AlN, substitutional gold impurity at the aluminum site (Au_Al), net charge -2 e by GGA-PBEsol (remark: from a small supercell, whose images affect the defect strongly) -> nearest-neighbor Au–N distance 2.19 Å, gold–nitrogen separation for the 2nd through 4th closest neighboring nitrogen atoms 2.25 Å
clean (0001) surface of cobalt, reaction Ru(EtCp)2 → C14H17Ru* + H* (by C-H scission; Ru(EtCp)2 = bis(ethylcyclopentadienyl)ruthenium), simulation cell cross-section 0.84 nm² by r2SCAN+rVV10 (remark: this method missed its lab check on barriers; crowded by its periodic images; the saddle may be that of another motion) -> ΔE_TS (vs. separated reactants) -0.61 eV
monoclinic-phase (001) HfO2 on top of a-SiO2, interstitial H (charge -1; 0.8 Å into the amorphous SiO2 from the interface; nearest its centre are H at 0.0 Å, Si at 1.5 Å and O at 2.2 Å) in a stack by PBEsol on HSE06 geometries (remark: atoms' shifts narrowly missed their lab check; one small model of the interface) -> defect-induced initial-state Si 2p CLS of a single atom at 1.5 Å from the centre of the defect -0.76 eV, defect-induced initial-state O 1s CLS of a single atom at 2.2 Å from the centre of the defect -0.82 eV, initial-state O 1s core-level shift (CLS) in binding energy due to the defect for a single atom at 2.3 Å from its centre (lower in value of 2 inequivalent sites there) -0.74 eV, initial-state O 1s BE shift due to the defect for the atom with the higher of 2 distinct values 2.3 Å from its center -0.46 eV, defect-induced initial-state O 1s CLS of a single atom at 2.4 Å from the centre of the defect -1.18 eV, defect-induced initial-state Hf 4f CLS of a single atom at 2.4 Å from the centre of the defect -0.33 eV
an extra Co atom in hydrogenated amorphous silicon nitride (SiN:H) with 20% H, charge +3, mean over cells' lowest sites by r²SCAN (remark: the glass is a bond-switching model; charge or spin leaves the guest in some cells; an electronic state is unsure) -> Co Bader charge 0.95 e, spin moment of the whole cell (N↑ − N↓) 2.5 Bohr magnetons
bare TiN(100), ordered monolayer of the amine C6H7N (R-NH2 → RNH2*, R = phenyl), 3.74 molecules per nm², 1 per cell by optB88-vdW on rev-vdW-DF2 geometries (remark: not checked against measurements; noisy by about 0.05 eV) -> WF of the uncoated surface 3.20 eV
gaseous AlCl2(OEt), name: dichloro(ethoxo)aluminium by ωB97X-D3(BJ) -> stockholder (Hirshfeld) charge on Al 0.61 e, algebraically smallest Hirshfeld charge of an individual chlorine atom -0.20 e, highest net charge on an individual chlorine atom from Hirshfeld population analysis -0.19 e, ethoxide ligand charge (Hirshfeld) -0.22 e
yttrium-doped Al0.83Sc0.17N, rocksalt phase, doping level 16.7% of cation sites, fully relaxed, single Al32Sc8Y8N48 SQS by r2SCAN+rVV10 -> N effective coordination number 5.4, mean interatomic distance from N to its bonded neighbors 2.110 Å
L21 Cu2TiAl by r2SCAN + Boltzmann transport (remark: this method missed its lab check) -> phonon-limited electron mean free path at 295 K, calculated as ρλ divided by the phonon-limited resistivity 7.41 nm, current-weighted average mean free path of electrons at 295 K 7.60 nm
Sr3Ti2O7 member of the Ruddlesden-Popper homologous series, (001) layer, -0.5% equibiaxial strain, I4/mmm monodomain, Ruddlesden-Popper aristotype axes a ≤ b, constant-strain conditions at 0 K by r2SCAN+rVV10 with PBEsol's Born charges and ε∞ (remark: this method missed its lab check) -> large-signal out-of-plane permittivity over ±1 MV/cm 29.2, through-thickness polarization induced by a 1 MV/cm field 2.50 μC cm⁻², energy-storage density W at 1 MV/cm normal to the film 1.25 J/cm³
the gas-phase dissociative ionization e⁻ + TiCl4(AsH3) → TiCl4⁺ + AsH3 + 2 e⁻ by PBE0-D3(BJ)//ωB97X-D3(BJ) (remark: not checked against measurements) -> thermodynamic threshold (T = 0 K) 11.26 eV
PbS (space group Fm-3m), cleavage on the (110) plane, cleaved between atomic layers 2.11 Å apart, each surface terminated by both Pb and S by r²SCAN (remark: on a k-mesh that may miss the band edges) -> calculated E_g with the two halves rigidly pulled apart by 1.05 Å 0.73 eV, calculated E_g with the two halves rigidly pulled apart by 1.4 Å 0.74 eV, calculated E_g with the two halves rigidly pulled apart by 1.9 Å 0.75 eV, calculated E_g with the two halves rigidly pulled apart by 2.6 Å 0.74 eV, calculated E_g with the two halves rigidly pulled apart by 3.6 Å 0.74 eV
low-density a-InGaZnO4 model with ρ = 4.75 g·cm⁻³, O atom (bonded to 2 In and 1 Ga; 3.16 Å from the defect) at an O vacancy (charge 0; the missing O was bonded to 1 In, 1 Ga and 1 Zn; nearest metals Ga at 1.5 Å, In at 1.9 Å, Zn at 2.2 Å, Ga at 3.3 Å and Ga at 3.4 Å) by r²SCAN (remark: such values missed their lab check; a learned potential made the glass; the sign means little, as η is near 1) -> ¹⁷O C_Q 2.96 MHz, EFG tensor asymmetry 0.91
CF4 adsorbed on α-cristobalite SiO2(101) with a mixed termination of 2.4 trimethylsiloxy and 2.4 OH nm⁻², intact molecule, surface coverage 0.61 nm^-2 by rev-vdW-DF2//r2SCAN+rVV10 (remark: not checked against measurements; one of several forms of this termination) -> adsorption energy (negative if bound) -0.20 eV
GaSb, substitutional aluminum impurity at the gallium site (Al_Ga), neutral charge state by r2SCAN + T-matrix and Boltzmann transport (remark: this method missed its lab check) -> k_L (300 K, defect conc. 1e17 cm⁻³) 36.2 W/m·K, lattice component of the thermal conductivity at room temperature with 1 × 10¹⁸ defects per cm³ 36.2 W/m·K, κ_lat(300 K) at a defect concentration of 1×10¹⁹ cm⁻³ 35.8 W/m·K, κ_L at room temperature with 1 × 10²⁰ defects/cm³ 32.5 W/m·K, 300 K lattice thermal conductivity at a defect density of 1E21 cm-3 20.1 W/m·K
hydroxylated monoclinic HfO2(-111), with 2.3 terminal OH and 2.3 bridging OH per nm², O atom (bonded to C, and to Hf of the surface) of intact adsorbed CF3COOH, coverage 0.76 per nm² by HSE06 ΔSCF on r2SCAN+rVV10 geometries (remark: not checked against measurements; at best metastable, as a reacted form is lower; a bond of the surface opens) -> O 1s CLS vs. C-bonded O in gas-phase CF3COOH -3.20 eV
4H-SiC, substitutional barium impurity at the silicon site (Ba_Si), substitutional 2a site bonded to 4 C, mean bond length at the site 1.88 Å, atoms exchanged with the pure elemental phases by r2SCAN with HSE06 band edges (remark: not converged with the cell's size; not checked against measurements) -> formation energy with the Fermi level at midgap 9.15 eV, most stable charge state with the Fermi level at midgap 0.00 e
an SnS-type monolayer of SnSe, at +1% biaxial strain, relaxed from a polar start by r2SCAN+rVV10 (remark: not checked against measurements) -> calculated band gap 1.50 eV
β-Si3N4, interstitial silicon (Si_i), total spin moment of 0 μB in the 0 charge state and 1 μB in the -1 charge state by DD-r2SCAN (remark: the spin is unsure; a lower electronic state was found; one vibration describes it poorly; such values missed their lab check) -> Huang–Rhys factor for lattice relaxation after the charge-state change -1 → 0, evaluated in charge state 0 33, effective vibrational energy ħΩ of the charge 0 state along the 0/-1 configuration coordinate 35 meV, Huang–Rhys factor for lattice relaxation after the charge-state change 0 → -1, evaluated in charge state -1 48, effective vibrational energy ħΩ of the charge -1 state along the 0/-1 configuration coordinate 30 meV, emission bandwidth at 0 K for electron capture by a center of charge 0 0.54 eV, emission FWHM at 0 K for hole capture in charge state -1 0.42 eV
α-Al2O3 (space group R-3c), substitutional carbon impurity at the aluminum site (C_Al), net charge -1 e by r²SCAN (remark: such values missed their lab check, which had only other elements) -> Al 2p binding energy shift relative to defect-free bulk in the initial-state approximation (single atom 2.8 Å from the defect centre) -0.25 eV, mean initial-state Al 2p binding energy shift of 3 atoms at 2.9 Å from the defect centre, relative to the pristine crystal -0.35 eV, Al 2p binding energy shift relative to defect-free bulk in the initial-state approximation (single atom 3.0 Å from the defect centre) -0.10 eV, Al 2p binding energy shift relative to defect-free bulk in the initial-state approximation (single atom 3.2 Å from the defect centre) -1.19 eV, Al 2p binding energy shift relative to defect-free bulk in the initial-state approximation (single atom 4.0 Å from the defect centre) -0.79 eV
vacancy-compensated La-doped Pca2₁ ZrO2, La on 6.25% of cation sites and vacancies on 1.56% of O sites, cell and ions relaxed to zero stress, single Zr30La2O63 SQS cell, single-domain state, 1 along the long axis, 3 along P measured from the fluorite phase by DFT-LDA (remark: not checked against measurements) -> second-order elastic constant C44 81 GPa, second-order elastic constant C55 80 GPa, second-order elastic constant C66 110 GPa
amorphous In-Ga-Zn oxide (In:Ga:Zn = 3:1:1), In atom (with a share of the trapped electrons; neighbours O at 2.18, 2.19, 2.25, 2.26 and 2.63 Å; nearest metal In at 2.81 Å; 2.8 Å from the defect) at interstitial H (charge -1; as a hydroxyl; nearest metals In at 2.5 Å, Zn at 2.7 Å, In at 2.7 Å, In at 2.8 Å and In at 3.1 Å) by HSE06 ΔSCF on r2SCAN geometries (remark: not checked against measurements; a learned potential made the glass; it may ionize in a larger cell; metals trap two of the electrons, and in HSE06 such forms are almost never as stable as charge +1; includes a lasting rearrangement of the glass; without the cell's charged background, about 0.2 eV higher per unit of positive charge) -> In 3d core-level binding energy shift relative to the In average in the defect-free film -0.45 eV
gaseous TiS⁻, doublet, anion of: titanium monosulfide by ωB97M-V//ωB97X-D3(BJ) (remark: spin-contaminated) -> quartet-state electronic energy with respect to the doublet state 0.44 eV
zinc-blende Ge0.5Si0.5, substitutional magnesium impurity at the germanium site (Mg_Ge), ordered structure, -2 charge state by r²SCAN -> off-centre shift of magnesium relative to the lattice site 0.00 Å
aqueous cleavage of the Si-N bond of Si(OH)-NH at a corner of the cage Si4(NH)6, whose other corners bear H (a cluster model of silicon nitride) by acid hydrolysis with H3O⁺, associative pathway, 3 additional explicit waters, etchant concentration 1 mol/L by ωB97M-V/SMD//B3LYP-D4 (remark: this method missed its lab check; ωB97M-V's Si-N barriers are far below those from measured etch rates) -> gas-phase electronic contribution to ΔG‡ at 25 °C 50.0 kJ mol⁻¹, continuum solvation correction ΔΔG_solv to the free-energy barrier at 25 °C -33.1 kJ mol⁻¹, ΔZPE‡ at 25 °C 1.1 kJ mol⁻¹, thermal enthalpy part of the Gibbs energy barrier at 25 °C -1.0 kJ mol⁻¹, −TΔS‡ at 25 °C 2.1 kJ mol⁻¹